2H-AlN, Ti_Al-H_i, charge +1, spin 1/2, about Cs symmetry, nucleus: Al with 4 N at 1.89 to 1.90 Å, 3.2 Å from the atom with the most spin, mean of 2 alike / DD-PBE0 on HSE06 geometries (remark: this charge is never the stable one; the isotropic part lacks core polarization) / isotropic hyperfine parameter a for ²⁷Al: 3.60 MHz / ²⁷Al dipolar hyperfine coupling b (A∥ = a_iso + 2b): 0.66 MHz
α-Al2O3 (R-3c), C on O's site next to Hf on Al's site, charge 0, spin 1/2, about C1 symmetry, nucleus: Al with 5 O at 1.87 to 2.06 Å and 1 C at 1.91 Å, 1.91 Å from the atom with the most spin / r2SCAN on HSE06 geometries (remark: the isotropic part lacks core polarization) / isotropic hyperfine parameter a for ²⁷Al: -38.7 MHz / ²⁷Al dipolar hyperfine coupling b (A∥ = a_iso + 2b): -0.35 MHz
m-HfO2, Al_Hf-Sn_Hf, charge 0, spin 1/2, about C1 symmetry, nucleus: Al with 6 O at 1.85 to 2.11 Å, part of the defect, 2.11 Å from the atom with the most spin / r2SCAN on HSE06 geometries (remark: a lower, rearranged state exists; the isotropic part lacks core polarization) / isotropic hyperfine parameter a for ²⁷Al: -15.4 MHz / ²⁷Al dipolar hyperfine coupling b (A∥ = a_iso + 2b): 0.68 MHz
h-BN (P63/mmc), Al on B's site next to N on B's site, at the measured lattice, charge +1, spin 1/2, about C1 symmetry, nucleus: Al with 4 N at 1.74 to 2.04 Å, part of the defect, 2.75 Å from the atom with the most spin / r2SCAN on HSE06 geometries (remark: the isotropic part lacks core polarization) / isotropic hyperfine parameter a for ²⁷Al: 12.0 MHz / ²⁷Al dipolar hyperfine coupling b (A∥ = a_iso + 2b): 1.78 MHz
HfZrO4 (#7), Al_Zr-Ti_Hf, polar orthorhombic phase, Hf and Zr in alternate (001) planes, charge -2, spin 1/2, about C1 symmetry, nucleus: Al with 6 O at 1.91 to 2.12 Å, part of the defect, 4.11 Å from the atom with the most spin / PBEsol on HSE06 geometries (remark: the isotropic part lacks core polarization) / isotropic hyperfine parameter a for ²⁷Al: 0.77 MHz / ²⁷Al dipolar hyperfine coupling b (A∥ = a_iso + 2b): 0.26 MHz
bixbyite In2O3 (Ia-3), Al on In's site next to Al on In's site, charge +1, spin 1/2, on the In site with 6 O at a mean 2.18 Å and the In site with 6 O at a mean 2.19 Å, about C1 symmetry, nucleus: Al with 5 O at 1.84 to 1.95 Å, part of the defect, 2.85 Å from the atom with the most spin / PBEsol on HSE06 geometries (remark: the isotropic part lacks core polarization) / isotropic hyperfine parameter a for ²⁷Al: -2.36 MHz / ²⁷Al dipolar hyperfine coupling b (A∥ = a_iso + 2b): 0.38 MHz
C (Fd-3m), Al on C's site next to a vacancy of C, charge -2, spin 1/2, about C2h symmetry, nucleus: Al with 6 C at 2.00 to 2.02 Å, part of the defect, 2.02 Å from the atom with the most spin / DD-PBE0 on HSE06 geometries (remark: the isotropic part lacks core polarization) / isotropic hyperfine parameter a for ²⁷Al: -64.5 MHz / ²⁷Al dipolar hyperfine coupling b (A∥ = a_iso + 2b): 1.51 MHz